Simulation summary

Q: What does Meep, on r2SCAN give for HfNb2C3 [P-3m1]?
A: The wire grid polarizer contrast ratio at 193 nm is 25.2 dB and the wire-grid transmittance T at λ = 193 nm is 31 %.

Task: estimate the DFT (r2SCAN) result for YFe5Ga7 [Imm2].
Answer: ρ 7.48 g/cm3, decomposition energy ΔEd (compound minus competing phases) 0 meV/atom, cohesive energy 3.91 eV/atom and total DOS at the Fermi energy 0.42 per eV per atom

Task: estimate the r2SCAN+rVV10 result for V3Mn4Al [Pmmm].
Answer: maximum magnetic moment on an individual atom 2.92 μB, magnetic polarization J 0.44 T and magnitude of the spin polarization at the Fermi level 62 %

Task: estimate the DFT (r2SCAN) result for Th3In2C [Cmmm].
Answer: V/N 26.0 Å^3/atom

Q: What does HSEsol give for Ag2BeSiTe4 [I-42m]?
A: The V/N is 27.3 Å^3/atom.

Task: estimate the r2SCAN+rVV10 result for Sb5Se5S2 [C2/m].
Answer: V/N 27.0 Å^3/atom

Q: What does DFT (r2SCAN) give for WCoSi [Pnma]?
A: The shear modulus G is 134 GPa and the elastic modulus is 346 GPa.

Task: estimate the phonons alone in r2SCAN, at 300 K result for LaZnAl [C2/m].
Answer: conduction-electron mean free path at 300 K calculated with r2SCAN plus any correction for spin-orbit interaction 7.8 nm and phonon contribution to the electrical resistivity at 300 K 59.34 μΩ·cm

Task: estimate the DFT (r2SCAN) result for CaPt6P2 [Pa-3].
Answer: width of the hyperbolic energy window 0.00 eV, CIE 1976 a,b chroma 5, CIE 1976 lightness (L*) 76, a* value 4, CIE b* 3 and smallest principal plasma frequency ħω_p 1.95 eV

Q: What does DFT (r2SCAN) give for the (001) FeCo4Ga surface [C2/m]?
A: The workfunction is 4.42 eV.

Task: estimate the DFT (r2SCAN) result for perovskite NdRhO3 (remark: 4f moments left out).
Answer: net spin moment 0.00 μB/atom

Task: estimate the r2SCAN+rVV10 result for Lu2(CN2)3 [R32].
Answer: shear modulus G 28 GPa and elastic modulus 76 GPa